With SevenNet-l3i5 (machine-learned potential), we obtain for SnSiO4 in R-3m, #166 a formation energy per atom of -2.0 eV per atom.

Calculations on HfGeN2 in P4/mmm, #123 with optB88-vdW yield a formation energy per atom of -0.9 eV per atom.

With LDA, we obtain for cubic perovskite YPd3B a formation energy per atom of -0.6 eV per atom.

With LDA, we obtain for TaPtS2Se2 in C2/m, #12 a formation energy per atom of -0.6 eV per atom.

Calculations on Li3FeN2 in Ibam with RPBE (remark: doubtful: it includes the strain energy of another functional's geometry) yield a formation energy per atom of -0.4 eV per atom.

Calculations on YSc2AlN4 in R3m with PET-MAD-S 1.6 (machine-learned potential) yield a formation energy per atom of -1.9 eV per atom.

With PBE, we obtain for Tb5Fe2Zn2In2 in Pbam, #55 a formation energy per atom of -0.2 eV per atom.

Calculations on SrZn2As2 in P-3m1, #164 with PET-OMAD-S (machine-learned potential) yield a formation energy per atom of -0.7 eV per atom.

Calculations on NbWO4 in Pmn21, #31 with PBEsol (remark: doubtful: it includes the strain energy of another functional's geometry) yield a formation energy per atom of -2.3 eV per atom.

With PBE+D3(BJ), we obtain for InGaPSb in Pmm2, #25 a formation energy per atom of -0.1 eV per atom.

With PBE, we obtain for Ba2AlSbO6 in P4/mmm (remark: doubtful: it includes the strain energy of another functional's geometry) a formation energy per atom of -2.4 eV per atom.

Calculations on TiGeSi2O8 in P3m1 with PBEsol yield a formation energy per atom of -2.6 eV per atom.

With PBE, we obtain for InPN2 in P3m1, #156 (remark: doubtful: it includes the strain energy of another functional's geometry) a formation energy per atom of 0.4 eV per atom.

Calculations on Ge3SiO8 in Cc, #9 with SevenNet-l3i5 (machine-learned potential) yield a formation energy per atom of -1.8 eV per atom.

Calculations on HfTa2NbC4 in R3m, #160 with PBEsol yield a formation energy per atom of -0.8 eV per atom.

With MACE-MPA-0 (machine-learned potential), we obtain for Ge2SiN4 in Fd-3m, #227 a formation energy per atom of -0.3 eV per atom.

Calculations on Pb3ZrHf2O9 in Pmm2, #25 with WC yield a formation energy per atom of -2.7 eV per atom.

With PBE, we obtain for Ge3Sn3N8 in R3, #146 a formation energy per atom of 0.3 eV per atom.

Calculations on MoC in P63/mmc with optB88-vdW yield a formation energy per atom of -0.1 eV per atom. When MoC (simple hexagonal, P-6m2) is measured, the formation enthalpy is -8.4 kJ/mol (298 K).

Calculations on HgBiO2 in P4mm, #99 with r2SCAN (remark: doubtful: it includes the strain energy of another functional's geometry) yield a formation energy per atom of -0.6 eV per atom.

Calculations on NbIr in Pmma with SevenNet-l3i5 (machine-learned potential) yield a formation energy per atom of -0.5 eV per atom.

With PET-OMat-S (machine-learned potential), we obtain for InGa3Al2N6 in Cm a formation energy per atom of -0.7 eV per atom.

With PET-OMat-S (machine-learned potential), we obtain for NbW4 in R-3m, #166 a formation energy per atom of 0.0 eV per atom.

Calculations on LuGdRu2C4 in Pmma, #51 with PBE+U yield a formation energy per atom of -0.1 eV per atom.

Calculations on TaNbP2 in Cm, #8 with LDA (remark: doubtful: it includes the strain energy of another functional's geometry) yield a formation energy per atom of -1.1 eV per atom.

Calculations on Cd2SSe in P4/nmm, #129 with SevenNet-0 (machine-learned potential) (remark: doubtful: it includes the strain energy of another functional's geometry) yield a formation energy per atom of -0.5 eV per atom.

Calculations on RePt3SSe7 in P3m1, #156 with rev-vdW-DF2 yield a formation energy per atom of -0.3 eV per atom.

Calculations on MgNiCr4O8 in F-43m, #216 with LDA (remark: doubtful: it includes the strain energy of another functional's geometry) yield a formation energy per atom of -2.2 eV per atom.

Calculations on Li3As in P63/mmc, #194 with PBEsol yield a formation energy per atom of -0.7 eV per atom. In the lab, it shows a formation enthalpy of -340 kJ/mol.

Calculations on CrTiTaN3 in P-3m1, #164 with LDA (remark: doubtful: it includes the strain energy of another functional's geometry) yield a formation energy per atom of -1.4 eV per atom.

Calculations on HfTiN2 in P-6m2 with PET-MAD-S 1.6 (machine-learned potential) yield a formation energy per atom of -1.9 eV per atom.

With PBEsol, we obtain for Be3NF3 in Pm-3m a formation energy per atom of -2.2 eV per atom.